First-principles data

| Compound | Space group | Theory | Result |
|---|---|---|---|
| K2Li2PtO4 | C2/m | mBJ | electron effective mass 4.85 mₑ |
| Sr8CoIrAu2 | I4/mmm | SevenNet-0 (machine-learned potential) | ΔE_f -0.25 eV per atom |